Calculated properties

| compound | space group | case | method | result |
|---|---|---|---|---|
| half-Heusler TiNiGe | F-43m, #216 | temperature: 300 | r²SCAN | c-axis lattice thermal conductivity at 300 K from the Boltzmann transport equation with r2SCAN 26.16 W/m-K |
| Sr3PbO4 | Pm-3m, #221 | - | r²SCAN | volume 17.3 Å³/atom |
| Ca4MgS5 | Immm, #71 | - | HSE | computed minimum direct band gap 3.78 eV |
| chalcopyrite CuBTe2 | - | - | r²SCAN | total magnetic moment per atom 0.00 Bohr magnetons per atom |
| TlBiTe2 (thallium bismuth telluride) | R-3m, #166 | - | r2SCAN+rVV10 | volume 34.7 Å³/atom |
| NiBe5 | F-43m | - | r²SCAN | computed bandgap 0.00 eV |
| Lu2BiGa3Mo2O12 | I41/acd | temperature: 300 | Boltzmann equation in r2SCAN+U | mean relative phonon linewidth at 300 K (r2SCAN+U) 2.4 %; relative contribution of phonon coherences to the lattice thermal conductivity at 300 K (BTE, r2SCAN+U) 21.78 % |
| Li3(O2)2 | P-6m2 | - | r²SCAN | volume 8.6 Å³/atom |
| Hf2Mo3Si (11-22) surface | P6_3/mmc, #194 | - | r²SCAN | specific surface energy 2.48 J m⁻² |
| Ba2Nb5V3O11N | Amm2, #38 | - | r²SCAN | total magnetic moment per atom 0.00 Bohr magnetons per atom |
| TiNbN2 | P63/mmc | (10-13) surface | r²SCAN | specific surface energy 1.92 J m⁻² |
| MnSeO3 (manganese selenite) | Pnma, #62 | - | r2SCAN+U | computed bandgap 3.73 eV |